Task: estimate the rVV10 result for HgPF6Br [P1].
Answer: compression modulus 25 GPa

Task: estimate the PET-OMat-S (machine-learned potential) result for CHf2Si [P63/mmc].
Answer: compression modulus 162 GPa

Q: What does PET-OMAD-S (machine-learned potential) give for Mg5ZrTa3 [Imm2]?
A: The compression modulus is 64 GPa.

Q: What does MACE-MPA-0 (machine-learned potential) give for the Ni-Au compound NiAu2 [I4/mmm]?
A: The compression modulus is 142 GPa.

Q: What does GGA-PBEsol give for potassium lithium zinc telluride (KLiZnTe2) [C2/m]?
A: The compression modulus is 22 GPa.

Q: What does PET-OMat-S (machine-learned potential) give for the Ag-Au-Cu compound Ag3Au3Cu [Imm2]?
A: The compression modulus is 112 GPa.

Q: What does PET-OMat-S (machine-learned potential) give for the Mg-Au-In compound Mg4Au3In [R-3m]?
A: The compression modulus is 68 GPa.

Q: What does GGA-PBEsol give for SrLaAgTe3 [P21/m]?
A: The compression modulus is 38 GPa.

Task: estimate the PET-OMat-S (machine-learned potential) result for Pt10InGa5 [P2/m].
Answer: compression modulus 169 GPa

Task: estimate the GGA-PBEsol result for the La-Ru-In compound LaRuIn4 [Pmma].
Answer: compression modulus 82 GPa

Task: estimate the PET-OMAD-S (machine-learned potential) result for GeIr2LaSi [I4mm].
Answer: compression modulus 148 GPa

Q: What does MACE-MPA-0 (machine-learned potential) give for barium palladium phosphide (BaPdP) [P63/mmc]?
A: The compression modulus is 67 GPa.

Task: estimate the GGA-PBEsol result for Sr2ZrMnO6 [Fm-3m] (remark: not the ground state).
Answer: compression modulus 180 GPa

Q: What does SevenNet-0 (machine-learned potential) give for Ba5O5SSr [Cm]?
A: The compression modulus is 49 GPa.

Task: estimate the GGA-PBEsol result for LaNi3Zn2 [Cmcm].
Answer: compression modulus 92 GPa

Task: estimate the PET-OMat-S (machine-learned potential) result for NSSc4 [C2/m].
Answer: compression modulus 75 GPa